Calculations on the substitutional Al-Cl pair (both on Cu sites) in Cu (Fm$\bar{3}$m) (108-site cell, d$_{pair}$ = 4.46 Å, site-to-site distance 4.37 Å, 2 host neighbors in common) with r2SCAN meta-GGA yield a shortest chlorine-copper distance of 2.56 angstrom and a displacement of Cl from the ideal lattice site of 0.07 angstrom. Calculations on zinc blende CuCl (F$\bar{4}$3m) with rev-vdW-DF2 (remark: has imaginary modes) yield a shortest chlorine-copper distance of 2.331 angstrom.